Computed values

Q: What does r2SCAN+D4 give for Ga4 Se3 Te1 (space group P6_3mc)?
A: The lowest optical vibration at Γ is 11 cm⁻¹, the highest vibration at Γ, with the longitudinal shift is 303 cm⁻¹ and the largest principal static permittivity is 10.87.

Q: What does r2SCAN+U give for Mn1 Na1 O6 W1 Y1 (space group P2_1)?
A: The lowest optical vibration at Γ is 88 cm⁻¹.

Q: What does r2SCAN+U give for yttrium molybdenum oxide (YMoO3) (space group Pnma)?
A: The lowest optical vibration at Γ is 65 cm⁻¹.

Q: What does r2SCAN+U give for lithium nickel aluminum oxide (Li2Ni3AlO6) (space group C2)?
A: The lowest optical vibration at Γ is 195 cm⁻¹.

Task: estimate the DFT-r2SCAN result for strontium vanadium oxide (SrV4O9) (space group P4/n).
Answer: lowest optical vibration at Γ 98 cm⁻¹

Task: estimate the r2SCAN+rVV10 result for sodium erbium iodide (Na3ErI6) (space group C2).
Answer: lowest optical vibration at Γ 35 cm⁻¹, highest vibration at Γ, with the longitudinal shift 178 cm⁻¹ and mean frequency of the polar vibrations 112 cm⁻¹

Q: What does DFT-r2SCAN give for gadolinium yttrium oxide (Gd3YO6) (space group R-3)?
A: The lowest optical vibration at Γ is 77 cm⁻¹.

Q: What does DFT-r2SCAN give for lithium yttrium boride (LiYB12) (space group Fm-3m)?
A: The lowest optical vibration at Γ is -124 cm⁻¹ and the highest vibration at Γ, without the longitudinal shift is 1316 cm⁻¹.

Task: estimate the r2SCAN+U result for Ni3V2O8 (space group Cmce).
Answer: lowest optical vibration at Γ 125 cm⁻¹

Task: estimate the r2SCAN+rVV10 result for sodium silver phosphide (Na2AgP) (space group Cmcm).
Answer: lowest optical vibration at Γ 70 cm⁻¹ and highest vibration at Γ, with the longitudinal shift 352 cm⁻¹

Q: What does DFT-r2SCAN give for Sr3GaGe3 (space group Imm2)?
A: The lowest optical vibration at Γ is 55 cm⁻¹ and the highest vibration at Γ, without the longitudinal shift is 240 cm⁻¹.

Task: estimate the r2SCAN+U result for strontium vanadium oxide (SrV3O7) (space group Pmmn).
Answer: lowest optical vibration at Γ 77 cm⁻¹

Task: estimate the r2SCAN+U result for B4 Cr3 La1 O12 (space group R32).
Answer: lowest optical vibration at Γ 41 cm⁻¹

Q: What does lattice dynamics at Γ (perturbation theory in HSE06, with r2SCAN's k-mesh correction) give for silver platinum oxide (AgPtO2) (space group P2/m)?
A: The lowest optical vibration at Γ is 36 cm⁻¹ and the highest vibration at Γ, without the longitudinal shift is 705 cm⁻¹.

Q: What does DFT-PBEsol give for calcium copper silicide (CaCu2Si2) (space group I4/mmm)?
A: The lowest optical vibration at Γ is 107 cm⁻¹, the highest vibration at Γ, without the longitudinal shift is 409 cm⁻¹ and the frequency of Ca in step with its own copies is 187.7 cm⁻¹.

Q: What does lattice dynamics at Γ (perturbation theory in PBE0, with r2SCAN's k-mesh correction) give for CaRh2O4 (space group Pnma)?
A: The lowest optical vibration at Γ is 100 cm⁻¹ and the highest vibration at Γ, without the longitudinal shift is 710 cm⁻¹.

Task: estimate the r2SCAN+rVV10 result for magnesium zinc oxide (Mg3ZnO4) (space group Cm).
Answer: lowest optical vibration at Γ 136 cm⁻¹ and highest vibration at Γ, with the longitudinal shift 708 cm⁻¹

Q: What does r2SCAN+U give for barium iron molybdenum oxide (Ba3FeMoO7) (space group I4mm)?
A: The lowest optical vibration at Γ is 12 cm⁻¹.

Q: What does r2SCAN+U give for O7 Si2 V2 (space group P-1)?
A: The lowest optical vibration at Γ is 117 cm⁻¹.

Q: What does r2SCAN+U give for rubidium sodium manganese fluoride (Rb2NaMnF6) (space group I4/mmm)?
A: The lowest optical vibration at Γ is 80 cm⁻¹.

Q: What does r2SCAN+U give for Pr2NiMnO6 double perovskite?
A: The lowest optical vibration at Γ is 85 cm⁻¹.

Task: estimate the r2SCAN+U result for strontium vanadium oxide (Sr4V4O11) (space group Pm).
Answer: lowest optical vibration at Γ 96 cm⁻¹

Q: What does r2SCAN+rVV10 give for BaIn2Te4 (space group Cccm)?
A: The lowest optical vibration at Γ is 31 cm⁻¹, the highest vibration at Γ, with the longitudinal shift is 196 cm⁻¹ and the largest principal static permittivity is 13.7.

Q: What does r2SCAN+U give for Ba9 Ca3 Fe8 La4 O30 (space group P1)?
A: The lowest optical vibration at Γ is 48 cm⁻¹.

Q: What does r2SCAN+U give for rhombohedral BiFeO3 (space group R3c)?
A: The lowest optical vibration at Γ is 80 cm⁻¹.

Q: What does r2SCAN+U give for calcium copper oxide (Ca2CuO3) (space group Immm)?
A: The lowest optical vibration at Γ is 164 cm⁻¹.

Task: estimate the r2SCAN+U result for Mg2Nb2VO8 (space group C2/c).
Answer: lowest optical vibration at Γ 104 cm⁻¹

Q: What does r2SCAN+rVV10 give for lead terbium selenide (Pb3Tb14Se24) (space group C2)?
A: The lowest optical vibration at Γ is 31 cm⁻¹ and the top vibration frequency is 209 cm⁻¹.

Task: estimate the r2SCAN+rVV10 result for gallium aluminum antimonide (GaAlSb2) (space group P-4m2).
Answer: lowest optical vibration at Γ 62 cm⁻¹, highest vibration at Γ, with the longitudinal shift 340 cm⁻¹ and largest principal static permittivity 13.6

Q: What does rev-vdW-DF2 give for Ta3WTe2S6 (space group Imm2)?
A: The lowest optical vibration at Γ is -74 cm⁻¹ and the highest vibration at Γ, without the longitudinal shift is 385 cm⁻¹.

Q: What does r2SCAN+D4 give for Bi1 Br1 Cd1 O2 (space group I4mm)?
A: The lowest optical vibration at Γ is 25 cm⁻¹ and the highest vibration at Γ, with the longitudinal shift is 528 cm⁻¹.

Task: estimate the r2SCAN+U result for Co1 Ni2 O8 P2 (space group P2_1/c).
Answer: lowest optical vibration at Γ 107 cm⁻¹